Simulation summary

- reactant complex (RC) of the protolysis ScBr₃(g) + CH₃OH(g) → Sc(CH₃O)Br₂(g) + HBr(g), total electron spin 0: ωB97X-D3(BJ) Sc–Br distance (bond broken in the reaction) 2.44 angstrom, Sc-Br Mayer bond order (bond broken by the reaction) 1.03, H–O distance (bond broken in the reaction) 0.97 angstrom, H-O Mayer bond order (bond broken by the reaction) 0.94, r(Sc–O) for the bond made in the reaction 2.13 angstrom, Mayer bond order of the Sc–O bond formed in the reaction 0.35
- gaseous ScBr⁻, doublet, anion of: scandium monobromide: ωB97X-D3(BJ) distance between Sc and Br 2.587 angstrom
- reactant complex (RC) of the protolysis ScBr₃(g) + HCl(g) → ScBr₂Cl(g) + HBr(g), total electron spin 0: ωB97X-D3(BJ) Sc–Br distance (bond broken in the reaction) 2.45 angstrom, Sc-Br Mayer bond order (bond broken by the reaction) 1.01, H–Cl distance (bond broken in the reaction) 1.30 angstrom, H-Cl Mayer bond order (bond broken by the reaction) 0.91, r(Sc–Cl) for the bond made in the reaction 2.63 angstrom, Mayer bond order of the Sc–Cl bond formed in the reaction 0.40